Calculated properties

Compound & Symmetry & System & Functional & Result \\
\hline
LiGaCl4 & I-4 & gap: HSE06, wavelength: 589, thickness: 500 & r2SCAN+rVV10 & theoretical E_P at the smallest direct gap 5.82 eV \\
RbK2As & Fm-3m & - & r2SCAN+rVV10 & theoretical E_P at the smallest direct gap 6.38 eV; theoretical absorption onset relative to the band gap 0.07 eV \\
NaCa4Ta3S12 & I-42d & - & r²SCAN & theoretical E_P at the smallest direct gap 0.41 eV \\
K4BeAs2 & R-3m & - & r²SCAN & theoretical E_P at the smallest direct gap 0.00 eV \\
SrTe & P63/mmc & - & r²SCAN & theoretical E_P at the smallest direct gap 0.31 eV \\
Sb8O11 & Imm2 & - & r²SCAN & theoretical E_P at the smallest direct gap 0.10 eV \\
Mg3P2 & Ia-3 & - & r²SCAN & theoretical E_P at the smallest direct gap 0.00 eV \\
ordered W0.5Mo0.5S2 & Pmm2 & - & r2SCAN+D4 & theoretical E_P at the smallest direct gap 2.05 eV; theoretical absorption onset relative to the band gap 0.48 eV \\